Calculated properties

DFT-PBEsol run on YScGaN3 in Imm2, at 5 GPa finished: hole effective mass m_h* harmonically averaged over directions = 0.449 m0
DFT-r2SCAN run on Li3AuI4 in Amm2, #38 finished: hole effective mass m_h* harmonically averaged over directions = 0.718 m0
r2SCAN+D3(BJ) run on Cu2ZnCdGa2S6 in P1, #1, ε_biax = +2.4% in the (001) plane, all other strains zero finished: hole effective mass m_h* harmonically averaged over directions = 0.480 m0, strain energy E_s = 12.84 meV atom⁻¹, direction-averaged in-plane stress σ_ip (positive for tension) = 4.167 GPa
DFT-r2SCAN run on MgZn5S6 in C222, #21, -3% [001] uniaxial strain finished: hole effective mass m_h* harmonically averaged over directions = 0.487 m0, median optical excitation energy = 6.932 eV, strain energy E_s = 3.160 meV atom⁻¹, axial stress under uniaxial loading (tensile positive) = -1.541 GPa
TASK run on Na3ClI2 in Imm2, #44 (remark: doubtful) finished: hole effective mass m_h* harmonically averaged over directions = 2.035 m0
mBEEF run on Ge5SSe3Te in I4mm, #107 finished: hole effective mass m_h* harmonically averaged over directions = 0.120 m0
TM run on Mo3S3SeTe2 in Cm, #8 finished: hole effective mass m_h* harmonically averaged over directions = 1.021 m0
DFT-r2SCAN run on Ge4Sn2Te3Se3 in C2/m, #12 (remark: doubtful: the gap is so narrow that the bands may be inverted) finished: hole effective mass m_h* harmonically averaged over directions = 0.056 m0